Computed values

monoclinic Nb4VC5 (C2/m, No. 12) by MACE-MPA-0 (machine-learned potential) => volume 11.0 Å3/atom
monoclinic ordered BaAs2.5P0.5 (Cm, No. 8) by B3PW91 => volume 27.8 Å3/atom
TiFe2Rh, (110)-oriented film, ca. 8 Å thick by DFT-PBEsol (remark: doubtful) => DOS near E_F (about ±0.2 eV) 0.761 states/eV per atom, degree of spin polarisation around E_F -38.22 %, largest local spin magnetic moment μ_spin 2.882 μB
monoclinic CdHg2S3 (Cc, No. 9) by Stillinger-Weber (force field) => G_Hill 29.35 GPa, E_VRH 76.67 GPa, maximum zone-centre vibrational frequency of the computational cell 362.4 cm-1, Poisson's ratio (Hill) 0.306, longitudinal sound velocity v_l (polycrystalline) 3.947 km s⁻¹, aggregate shear-wave velocity V_S 2.087 km s⁻¹
trigonal Mg3RuZn8 (P3m1, No. 156), copper on the magnesium site (CuMg) (next to 1 Mg, 3 Ru and 12 Zn), 1-in-9 replacement by r2SCAN+SOC => substitution energy E_sub 1.05 eV
orthorhombic NbCoP (Pnma, No. 62) by MACE-MPA-0 (machine-learned potential) => volume 12.8 Å3/atom
monoclinic InGaAlP3 (Cc, No. 9), (010) face, 11.9 Å slab by r2SCAN+D3(BJ) => EA 3.94 eV
monoclinic BiGaO3 (Cm, No. 8) by MACE-MPA-0 (machine-learned potential) => volume 13.8 Å3/atom